Calculated properties

TbRu2Si2 [I4/mmm]
functional: r2SCAN
plasma frequency: 4.81 eV
square root of the mean-square Fermi velocity: 5.99 ×10⁵ m/s
bulk resistivity × electron mean free path: 13.3 ×10⁻¹⁶ Ω m²
min. plasma freq.: 4.25 eV
maximum plasma frequency: 5.75 eV
electrical resistivity times electron mean free path (ρ·λ) for transport along the best axis: 9.66 ×10⁻¹⁶ Ω m²

Ta6Mo5Ir [Immm]
functional: r2SCAN
plasma frequency: 5.45 eV
square root of the mean-square Fermi velocity: 6.18 ×10⁵ m/s
bulk resistivity × electron mean free path: 10.8 ×10⁻¹⁶ Ω m²
min. plasma freq.: 5.22 eV
maximum plasma frequency: 5.72 eV
electrical resistivity times electron mean free path (ρ·λ) for transport along the best axis: 10.1 ×10⁻¹⁶ Ω m²

EuAu3(CN)6·3H2O [P63/mcm]
functional: r2SCAN+rVV10
plasma frequency: 0.91 eV
square root of the mean-square Fermi velocity: 1.03 ×10⁵ m/s
bulk resistivity × electron mean free path: 119 ×10⁻¹⁶ Ω m²
min. plasma freq.: 0.12 eV
maximum plasma frequency: 1.11 eV
electrical resistivity times electron mean free path (ρ·λ) for transport along the best axis: 81.7 ×10⁻¹⁶ Ω m²

LiCo2Ge [Fm-3m]
functional: r2SCAN
plasma frequency: 4.55 eV
square root of the mean-square Fermi velocity: 5.06 ×10⁵ m/s
bulk resistivity × electron mean free path: 12.3 ×10⁻¹⁶ Ω m²

Y4GaSnO [Cmcm]
functional: r2SCAN
plasma frequency: 1.96 eV
square root of the mean-square Fermi velocity: 2.29 ×10⁵ m/s
bulk resistivity × electron mean free path: 32.5 ×10⁻¹⁶ Ω m²
min. plasma freq.: 1.71 eV
maximum plasma frequency: 2.16 eV
electrical resistivity times electron mean free path (ρ·λ) for transport along the best axis: 27.1 ×10⁻¹⁶ Ω m²

Sc4AuSnO [Cmcm]
functional: r2SCAN
plasma frequency: 1.89 eV
square root of the mean-square Fermi velocity: 2.04 ×10⁵ m/s
bulk resistivity × electron mean free path: 33.5 ×10⁻¹⁶ Ω m²
min. plasma freq.: 1.19 eV
maximum plasma frequency: 2.19 eV
electrical resistivity times electron mean free path (ρ·λ) for transport along the best axis: 26.3 ×10⁻¹⁶ Ω m²

Y2CuAl3 [P3m1]
functional: r2SCAN
plasma frequency: 2.94 eV
square root of the mean-square Fermi velocity: 4.32 ×10⁵ m/s
bulk resistivity × electron mean free path: 27.4 ×10⁻¹⁶ Ω m²
min. plasma freq.: 1.56 eV
maximum plasma frequency: 3.43 eV
electrical resistivity times electron mean free path (ρ·λ) for transport along the best axis: 21.0 ×10⁻¹⁶ Ω m²

Co3Ni2Ir3 [C2/m]
functional: r2SCAN
plasma frequency: 5.39 eV
square root of the mean-square Fermi velocity: 3.49 ×10⁵ m/s
bulk resistivity × electron mean free path: 7.00 ×10⁻¹⁶ Ω m²
min. plasma freq.: 4.16 eV
maximum plasma frequency: 6.42 eV
electrical resistivity times electron mean free path (ρ·λ) for transport along the best axis: 5.12 ×10⁻¹⁶ Ω m²

EuCo2(AsO4)2 [R-3]
functional: r2SCAN+U
plasma frequency: 0.45 eV
square root of the mean-square Fermi velocity: 1.36 ×10⁵ m/s
bulk resistivity × electron mean free path: 662 ×10⁻¹⁶ Ω m²
min. plasma freq.: 0.41 eV
maximum plasma frequency: 0.48 eV
electrical resistivity times electron mean free path (ρ·λ) for transport along the best axis: 573 ×10⁻¹⁶ Ω m²

TiRh3Ga2 [P4/mmm]
functional: r2SCAN
plasma frequency: 4.48 eV
square root of the mean-square Fermi velocity: 4.91 ×10⁵ m/s
bulk resistivity × electron mean free path: 13.7 ×10⁻¹⁶ Ω m²
min. plasma freq.: 4.06 eV
maximum plasma frequency: 5.21 eV
electrical resistivity times electron mean free path (ρ·λ) for transport along the best axis: 10.6 ×10⁻¹⁶ Ω m²

NiAu [P4/nmm]
functional: r2SCAN
plasma frequency: 4.78 eV
square root of the mean-square Fermi velocity: 4.37 ×10⁵ m/s
bulk resistivity × electron mean free path: 11.7 ×10⁻¹⁶ Ω m²
min. plasma freq.: 4.74 eV
maximum plasma frequency: 4.85 eV
electrical resistivity times electron mean free path (ρ·λ) for transport along the best axis: 10.8 ×10⁻¹⁶ Ω m²

La2Ag4ZnAl3 [P-4m2]
functional: r2SCAN
plasma frequency: 4.12 eV
square root of the mean-square Fermi velocity: 4.35 ×10⁵ m/s
bulk resistivity × electron mean free path: 14.0 ×10⁻¹⁶ Ω m²
min. plasma freq.: 3.40 eV
maximum plasma frequency: 4.43 eV
electrical resistivity times electron mean free path (ρ·λ) for transport along the best axis: 11.9 ×10⁻¹⁶ Ω m²

Zr4NbTe4 [I4/m]
functional: r2SCAN
plasma frequency: 2.33 eV
square root of the mean-square Fermi velocity: 3.38 ×10⁵ m/s
bulk resistivity × electron mean free path: 32.6 ×10⁻¹⁶ Ω m²
min. plasma freq.: 2.01 eV
maximum plasma frequency: 2.87 eV
electrical resistivity times electron mean free path (ρ·λ) for transport along the best axis: 21.7 ×10⁻¹⁶ Ω m²

Nb3BP [Cmcm]
functional: r2SCAN
plasma frequency: 4.07 eV
square root of the mean-square Fermi velocity: 4.46 ×10⁵ m/s
bulk resistivity × electron mean free path: 14.0 ×10⁻¹⁶ Ω m²
min. plasma freq.: 3.85 eV
maximum plasma frequency: 4.42 eV
electrical resistivity times electron mean free path (ρ·λ) for transport along the best axis: 12.6 ×10⁻¹⁶ Ω m²

NiTeSe [Pmn21]
functional: r2SCAN
plasma frequency: 0.48 eV
square root of the mean-square Fermi velocity: 1.74 ×10⁵ m/s
bulk resistivity × electron mean free path: 397 ×10⁻¹⁶ Ω m²
min. plasma freq.: 0.43 eV
maximum plasma frequency: 0.52 eV
electrical resistivity times electron mean free path (ρ·λ) for transport along the best axis: 358 ×10⁻¹⁶ Ω m²

Sr3Rh7Sn2 [R-3m]
functional: r2SCAN
plasma frequency: 2.42 eV
square root of the mean-square Fermi velocity: 2.25 ×10⁵ m/s
bulk resistivity × electron mean free path: 21.8 ×10⁻¹⁶ Ω m²
min. plasma freq.: 2.42 eV
maximum plasma frequency: 2.44 eV
electrical resistivity times electron mean free path (ρ·λ) for transport along the best axis: 21.0 ×10⁻¹⁶ Ω m²

La3RuBi [P63/mmc]
functional: r2SCAN+rVV10
plasma frequency: 2.99 eV
square root of the mean-square Fermi velocity: 3.49 ×10⁵ m/s
bulk resistivity × electron mean free path: 21.2 ×10⁻¹⁶ Ω m²
min. plasma freq.: 2.64 eV
maximum plasma frequency: 3.58 eV
electrical resistivity times electron mean free path (ρ·λ) for transport along the best axis: 15.7 ×10⁻¹⁶ Ω m²

CoNiZnGe [F-43m]
functional: r2SCAN
plasma frequency: 6.15 eV
square root of the mean-square Fermi velocity: 8.12 ×10⁵ m/s
bulk resistivity × electron mean free path: 10.9 ×10⁻¹⁶ Ω m²
spin polarisation of the current: 60 %

Y2RhIr4B4 [Fmmm]
functional: r2SCAN
plasma frequency: 3.05 eV
square root of the mean-square Fermi velocity: 4.02 ×10⁵ m/s
bulk resistivity × electron mean free path: 23.0 ×10⁻¹⁶ Ω m²
min. plasma freq.: 2.41 eV
maximum plasma frequency: 3.80 eV
electrical resistivity times electron mean free path (ρ·λ) for transport along the best axis: 16.0 ×10⁻¹⁶ Ω m²

NiZr2N2 [I4/mmm]
functional: r2SCAN
plasma frequency: 4.75 eV
square root of the mean-square Fermi velocity: 5.14 ×10⁵ m/s
bulk resistivity × electron mean free path: 12.0 ×10⁻¹⁶ Ω m²
min. plasma freq.: 3.59 eV
maximum plasma frequency: 5.23 eV
electrical resistivity times electron mean free path (ρ·λ) for transport along the best axis: 10.5 ×10⁻¹⁶ Ω m²

Sc3CoRh2 [P4/mmm]
functional: r2SCAN
plasma frequency: 3.98 eV
square root of the mean-square Fermi velocity: 5.73 ×10⁵ m/s
bulk resistivity × electron mean free path: 19.3 ×10⁻¹⁶ Ω m²
min. plasma freq.: 3.78 eV
maximum plasma frequency: 4.36 eV
electrical resistivity times electron mean free path (ρ·λ) for transport along the best axis: 16.9 ×10⁻¹⁶ Ω m²

Rb2TlAg2Br7 [I4/mmm]
functional: r2SCAN+rVV10
plasma frequency: 2.42 eV
square root of the mean-square Fermi velocity: 6.36 ×10⁵ m/s
bulk resistivity × electron mean free path: 54.0 ×10⁻¹⁶ Ω m²
min. plasma freq.: 0.29 eV
maximum plasma frequency: 2.95 eV
electrical resistivity times electron mean free path (ρ·λ) for transport along the best axis: 36.2 ×10⁻¹⁶ Ω m²

MoRu3 [Imm2]
functional: r2SCAN
plasma frequency: 6.79 eV
square root of the mean-square Fermi velocity: 5.48 ×10⁵ m/s
bulk resistivity × electron mean free path: 6.19 ×10⁻¹⁶ Ω m²
min. plasma freq.: 6.33 eV
maximum plasma frequency: 7.02 eV
electrical resistivity times electron mean free path (ρ·λ) for transport along the best axis: 5.58 ×10⁻¹⁶ Ω m²

Ti2AuAl3 [P63/mmc]
functional: r2SCAN
plasma frequency: 2.93 eV
square root of the mean-square Fermi velocity: 2.89 ×10⁵ m/s
bulk resistivity × electron mean free path: 18.9 ×10⁻¹⁶ Ω m²
min. plasma freq.: 2.25 eV
maximum plasma frequency: 3.96 eV
electrical resistivity times electron mean free path (ρ·λ) for transport along the best axis: 11.0 ×10⁻¹⁶ Ω m²

RuCuZn6 [Cmmm]
functional: r2SCAN
plasma frequency: 4.56 eV
square root of the mean-square Fermi velocity: 5.27 ×10⁵ m/s
bulk resistivity × electron mean free path: 13.6 ×10⁻¹⁶ Ω m²
min. plasma freq.: 3.90 eV
maximum plasma frequency: 4.90 eV
electrical resistivity times electron mean free path (ρ·λ) for transport along the best axis: 12.1 ×10⁻¹⁶ Ω m²

ScFe2BP [I4mm]
functional: r2SCAN
plasma frequency: 3.77 eV
square root of the mean-square Fermi velocity: 3.98 ×10⁵ m/s
bulk resistivity × electron mean free path: 15.5 ×10⁻¹⁶ Ω m²
min. plasma freq.: 3.34 eV
maximum plasma frequency: 4.51 eV
electrical resistivity times electron mean free path (ρ·λ) for transport along the best axis: 13.2 ×10⁻¹⁶ Ω m²

Ca2CoNi3Ge4 [P-4m2]
functional: r2SCAN
plasma frequency: 3.54 eV
square root of the mean-square Fermi velocity: 4.25 ×10⁵ m/s
bulk resistivity × electron mean free path: 17.4 ×10⁻¹⁶ Ω m²
min. plasma freq.: 2.65 eV
maximum plasma frequency: 3.91 eV
electrical resistivity times electron mean free path (ρ·λ) for transport along the best axis: 14.2 ×10⁻¹⁶ Ω m²

Ca2Pt3Ge [R-3m]
functional: r2SCAN
plasma frequency: 5.19 eV
square root of the mean-square Fermi velocity: 6.49 ×10⁵ m/s
bulk resistivity × electron mean free path: 12.9 ×10⁻¹⁶ Ω m²
min. plasma freq.: 4.23 eV
maximum plasma frequency: 6.72 eV
electrical resistivity times electron mean free path (ρ·λ) for transport along the best axis: 8.40 ×10⁻¹⁶ Ω m²

Ag2PS5 [Cm]
functional: r2SCAN+rVV10
plasma frequency: 2.06 eV
square root of the mean-square Fermi velocity: 3.27 ×10⁵ m/s
bulk resistivity × electron mean free path: 39.5 ×10⁻¹⁶ Ω m²
min. plasma freq.: 0.61 eV
maximum plasma frequency: 2.60 eV
electrical resistivity times electron mean free path (ρ·λ) for transport along the best axis: 24.4 ×10⁻¹⁶ Ω m²

K3Ag2PbCl9 [P-3m1]
functional: r2SCAN+rVV10
plasma frequency: 1.82 eV
square root of the mean-square Fermi velocity: 3.32 ×10⁵ m/s
bulk resistivity × electron mean free path: 51.2 ×10⁻¹⁶ Ω m²
min. plasma freq.: 1.56 eV
maximum plasma frequency: 1.94 eV
electrical resistivity times electron mean free path (ρ·λ) for transport along the best axis: 46.4 ×10⁻¹⁶ Ω m²

Ta9NbSeS3 [P4mm]
functional: r2SCAN+rVV10
plasma frequency: 3.18 eV
square root of the mean-square Fermi velocity: 3.86 ×10⁵ m/s
bulk resistivity × electron mean free path: 21.6 ×10⁻¹⁶ Ω m²
min. plasma freq.: 1.98 eV
maximum plasma frequency: 3.64 eV
electrical resistivity times electron mean free path (ρ·λ) for transport along the best axis: 16.5 ×10⁻¹⁶ Ω m²

Cs2Lu2Sb2S [I4/mmm]
functional: r2SCAN+rVV10
plasma frequency: 1.10 eV
square root of the mean-square Fermi velocity: 2.57 ×10⁵ m/s
bulk resistivity × electron mean free path: 135 ×10⁻¹⁶ Ω m²
min. plasma freq.: 0.54 eV
maximum plasma frequency: 1.29 eV
electrical resistivity times electron mean free path (ρ·λ) for transport along the best axis: 111 ×10⁻¹⁶ Ω m²